DFT results

LDA on r2SCAN+rVV10 geometries gives a free-standing (011) slab of polar orthorhombic (Pca21) HfO2 with 8 cation layers (polar along c, unpassivated, lateral cell optimized, areas and face polarities as cut) (remark: not checked against measurements) an energy of the parent bulk crystal relative to the bulk monoclinic (P21/c) phase of 48.6 meV per cation.